DFT results

crystal & symmetry & system & experiment & method & remark & result \\
\hline
Bi$_{2}$S$_{2}$Te & I4/mmm, tetragonal & - & - & r2SCAN meta-GGA & - & formation energy per atom -0.18 eV atom⁻¹ \\
Cd3In3P3SeS2 & Cm & - & - & r2SCAN meta-GGA & - & harmonic mean of the directional hole effective masses 0.202 mₑ; maximum phonon frequency at Γ (simulation cell) 347.1 cm-1; mixing enthalpy with respect to R3m CdInPS and R3m CdInPSe -0.076 meV/atom \\
Rb$_{2}$PdF$_{2}$Cl$_{2}$ & Pmm2, orthorhombic & - & - & DFT (PBEsol) & - & θ$_{D}$^el 178.6 K \\
MgRuGa & Pmmm, orthorhombic & +1.6% equibiaxial strain in (100) & - & vdW-DF-C09 & - & volume per atom 18.5 Å³ per atom \\
MgCd2ZnSe4 & Pm & at 0.5 GPa & - & DFT (PBEsol) & - & frequency of the lowest Γ-point optical mode (negative values denote imaginary frequencies) 31.18 cm-1 \\
Rb$_{2}$SnMg$_{2}$Te$_{4}$ & C2/m, monoclinic & - & - & DFT-LDA & doubtful & electron effective mass 0.40 mₑ \\
BaPdO$_{3}$ & P6$_{3}$mc, hexagonal & - & - & DFT (PBEsol) & - & ε$_{s}$ 15.0 \\
AgZn$_{2}$GaSe$_{4}$ & I-42m, tetragonal & - & - & HSE06 hybrid DFT & - & theoretical VBM–CBM gap 1.78 eV \\
Ba2LuSbO6 & Fm-3m & - & - & DFT (PBEsol) & - & volume per atom 14.5 Å³ per atom \\
Pb$_{3}$SrNb$_{2}$O$_{9}$ & P-3m1, trigonal & - & - & DFT (PBEsol) & - & formation energy per atom -2.13 eV atom⁻¹ \\
TiCu$_{3}$ & Fm-3m, cubic & - & - & r²SCAN-L & - & formation energy per atom -0.05 eV atom⁻¹ \\
TiAl3-type VPt$_{3}$ & - & +1% equibiaxial strain in (100) & - & HSE06 hybrid DFT & without LO-TO splitting & highest-frequency Γ mode without LO–TO splitting 210 cm-1 \\
NaHClBr & Cm, monoclinic & under biaxial strain of +1.5% in the (100) plane, other dimensions fixed & - & r2SCAN meta-GGA & doubtful: two programs disagree under PBEsol; without LO-TO splitting & highest-frequency Γ mode without LO–TO splitting 1476 cm-1 \\
Sn$_{5}$MgS$_{4}$Te$_{2}$ & P3m1, trigonal & with the lattice vectors of Cd$_{5}$MgS$_{4}$Te$_{2}$ & - & MACE-MPA-0 (machine-learned potential) & - & frequency of the lowest Γ-point optical mode (negative values denote imaginary frequencies) -25.58 cm-1 \\
TaMn$_{2}$Ga & P4/mmm, tetragonal & - & - & MS0 & doubtful: it relaxed to a cell whose proportions differ from the given one's by over 8% & net spin moment 0.47 μ_B/atom \\
ScIn$_{2}$AlO$_{6}$ & C2/m, monoclinic & - & - & DFT (PBEsol) & - & theoretical E$_{g}$^dir 1.575 eV \\
TlNbOBr$_{4}$ & C2, monoclinic & 4 GPa & - & HSE06 hybrid DFT & - & theoretical VBM–CBM gap 1.39 eV \\
PtSe$_{2}$ & Fd-3m, cubic & with the lattice vectors of PtS$_{2}$ & PtSe2 (1T, P-3m1): band gap = 0.62 eV (film, bilayer, scanning tunneling spectroscopy) & r²SCAN0 & - & theoretical VBM–CBM gap 1.50 eV \\
TaWCoRu$_{5}$ & Immm, orthorhombic & - & - & r2SCAN meta-GGA & - & electronic DOS in a window of about ±0.4 eV centered on the Fermi energy 0.938 states/eV per atom; maximum phonon frequency at Γ (simulation cell) 259.2 cm-1; mixing enthalpy with respect to I4/mmm Ta$_{2}$CoRu$_{5}$ and I4/mmm W$_{2}$CoRu$_{5}$ -2.756 meV/atom \\
Mo$_{2}$Ag$_{2}$Cu & I4mm, tetragonal & [001] axis strained uniaxially by +1.6% & - & r2SCAN meta-GGA & - & volume per atom 15.3 Å³ per atom \\
Zr2Ag2AlGa & P-6m2 & - & - & rev-vdW-DF2 & doubtful: it includes the strain energy of another functional's geometry & mixing enthalpy with respect to P-6m2 ZrAgAl and P-6m2 ZrAgGa -0.013 meV/atom \\
Cu2ZnGeTe4 & I-4 & -1% biaxial strain in the (001) plane & - & HSE06 hybrid DFT & - & volume per atom 27.3 Å³ per atom \\
CuPt-ordered In2SbAs & R3m & - & - & DFT (PBEsol) & - & volume per atom 31.4 Å³ per atom \\
ScInSe$_{2}$ & P6$_{3}$/mmc, hexagonal & - & - & r²SCAN-L & - & volume per atom 25.5 Å³ per atom \\